Calculated properties

[ωB97X-D3(BJ)] gaseous Hguan⁺, doublet, cation of: N,N'-diisopropyl-N'',N''-dimethylguanidine: lowest Hirshfeld spin population on one N atom that bears no H = 0.02, highest Hirshfeld spin population on one N atom that bears no H = 0.73, Hirshfeld spin population on the C atom that bears no H = 0.05, Hirshfeld spin population on the NH group = 0.02